First-principles data

When GePt2Sr2 in Fdd2 is calculated with r²SCAN, the shear modulus G is 29.6 GPa, the Young's modulus is 77.8 GPa, the Poisson's ratio is 0.31, the calculated density is 8.95 g/cm^3, the K is 69.1 GPa and the elastic anisotropy index Aᵁ is 0.14.

We ran r²SCAN on smithsonite (ZnCO3) in R-3c and found that its shear modulus G is 58.0 GPa, its Young's modulus is 152 GPa, its Poisson's ratio is 0.31, its calculated density is 4.46 g/cm^3, its K is 130 GPa and its elastic anisotropy index Aᵁ is 0.52. In experiments on it, the density is 4.3 g/cm³ (smithsonite) and the bulk modulus is 124 GPa.

We ran r²SCAN on Cr2CAs in R-3m and found that its shear modulus G is 90.5 GPa, its Young's modulus is 230 GPa, its Poisson's ratio is 0.27, its calculated density is 6.57 g/cm^3, its K is 167 GPa and its elastic anisotropy index Aᵁ is 0.28.

We ran r²SCAN on Ni3Co3S8 in R-3m and found that its shear modulus G is 58.2 GPa, its Young's modulus is 152 GPa, its Poisson's ratio is 0.31, its calculated density is 5.00 g/cm^3, its K is 133 GPa and its elastic anisotropy index Aᵁ is 0.04.